Computed values

We ran r2SCAN on HSE06 geometries on an Al_Sn-Al_Sn pair in cassiterite (tin dioxide) (charge -1, spin 1/2, about Cs symmetry, nucleus: Sn with 6 O at 2.05 to 2.10 Å, 4.69 Å from the atom with the most spin, mean of 2 alike) (remark: the isotropic part lacks core polarization) and found that its a_iso(¹¹⁹Sn) is 24.0 MHz and its axial component b of the tin-119 hyperfine tensor (A∥ = A_iso + 2b) is -1.02 MHz.